DFT results

reaction Ru(acac)2(CO)2* → Ru(CH3C(O)CC(CH3)O)(acac)(CO)2* + H* on Al-terminated RuAl(100) precovered with 1.9 CH3CH(CH2)CH3 per nm², 1.61 nm² cell, acac: acetylacetonate by rev-vdW-DF2 (remark: this method missed its lab check on clean surfaces' barriers; any barrier to entering the layer is left out) -> transition-state energy relative to the gas-phase reactant -3.34 eV
reaction Ti(CH3)2Cp2* → Ti(CH2)(CH3)Cp2* + H* on Si-terminated C54-TiSi2(111) precovered with 17.6 Ti per nm², 1.82 nm² surface supercell by RPBE//rev-vdW-DF2 (remark: the program warned about an electronic state; it binds differently on the clean surface) -> ΔEa,app (covered − clean), with gas-phase reference states -1.59 eV
monoclinic HfO2 (space group P21/c), Sn on Hf's site next to Y on Hf's site, charge -1 by r²SCAN -> q_Bader(O) for one atom 0.8 Å from the defect center -1.31 e, q_Bader(O) for one atom 2.3 Å from the defect center -1.31 e, q_Bader(O) for one atom 2.4 Å from the defect center -1.30 e, q_Bader(O) for one atom 2.5 Å from the defect center -1.36 e, q_Bader(Hf) for one atom 2.8 Å from the defect center 2.64 e, q_Bader(O) averaged over 2 atoms 3.0 Å from the defect center -1.33 e
Σ5 (310)[001] symmetric tilt grain boundary of Cu3Au-type Al3Sc with substitutional W on Al sites, 0.95 at/nm² of solute by RPBE (remark: not checked against measurements) -> E_seg (best site, relative to the matching site in bulk Al3Sc, negative if bound) -1.32 eV